Computed values

rhombohedral intermetallic LaPtNiAl (space group R3m), neutral Ni-on-Al antisite defect, 32-atom supercell, elemental reference states
functional: DFT-PBEsol
formation enthalpy: 1.09 eV

orthorhombic intermetallic BaPd2Ga (space group Pmmn), neutral vacant Pd site, 32-atom supercell, elemental reference states
functional: DFT-r2SCAN
formation enthalpy: 1.29 eV

rhombohedral palladium gold phosphide Pd3AuP8 (space group R-3), neutral vacant P site (next to 1 Au, 1 P and 2 Pd), 24-atom supercell, elemental reference states
functional: r2SCAN+D3(BJ)
formation enthalpy: 1.68 eV

tetragonal intermetallic SrMgAg5 (space group I-4m2), neutral vacant Ag site (11-fold site), 28-atom supercell, elemental reference states
functional: DFT-r2SCAN
formation enthalpy: 0.72 eV

cubic intermetallic BaPdSn (space group P213), neutral Sn self-interstitial, 24-atom supercell, elemental reference states
functional: PET-MAD-S 1.6 (machine-learned potential)
formation enthalpy: 0.81 eV

tetragonal intermetallic FeNi7 (space group P4/mmm), neutral vacant Ni site (site 2 of 3), Fe-rich environment, 32 atoms per supercell
functional: DFT-PBEsol
formation enthalpy: 1.77 eV

hexagonal intermetallic HfRhSn (space group P-62c), neutral Sn-on-Rh antisite defect (10-fold site), 36-atom supercell, elemental reference states
functional: MACE-MPA-0 (machine-learned potential)
formation enthalpy: 2.39 eV

tetragonal intermetallic SrPt4Ga2 (space group P42/mnm), neutral interstitial B atom, 28-atom supercell, elemental reference states
functional: DFT-PBEsol
formation enthalpy: 0.89 eV

rhombohedral Hf8C5N3 (space group R-3m), neutral vacant Hf site (next to 4 C and 2 N), 32-atom supercell, elemental reference states
functional: DFT-r2SCAN
formation enthalpy: 6.52 eV

Ru2InSn (space group P4/mmm), neutral Ru-on-In antisite, 32-atom cell, from the pure elements
functional: DFT-PBEsol
formation enthalpy: 1.83 eV

rhombohedral intermetallic BaCu2In (space group R-3m), neutral interstitial O atom, 32-atom supercell, elemental reference states
functional: DFT-PBEsol
formation enthalpy: -3.67 eV

hexagonal intermetallic LaCu2Ga3 (space group P6/mmm), neutral Cu self-interstitial, 36-atom supercell, elemental reference states
functional: optPBE-vdW
remark: doubtful: it includes the strain energy of another functional's geometry
formation enthalpy: 2.12 eV

Mg3HgS4 (space group Cmmm), neutral Hg vacancy, 32-atom cell, from the pure elements
functional: DFT-r2SCAN
formation enthalpy: 1.94 eV

Au5Ag4Zn4 (space group P-1), neutral Ag vacancy, 26-atom cell, from the pure elements
functional: DFT-HSE06
remark: doubtful: it includes the strain energy of another functional's geometry
formation enthalpy: 0.56 eV

tetragonal La2Ir4AsP3 (space group P-4m2), neutral vacant Ir site (site 3 of 3), 30-atom supercell, elemental reference states
functional: MACE-MPA-0 (machine-learned potential)
formation enthalpy: 1.25 eV

rhombohedral titanium chromium carbide Ti3CrC4 (space group R-3m), neutral vacant C site (next to 6 Ti), 32-atom supercell, elemental reference states
functional: DFT-HSE06
remark: doubtful: it includes the strain energy of another functional's geometry
formation enthalpy: 0.91 eV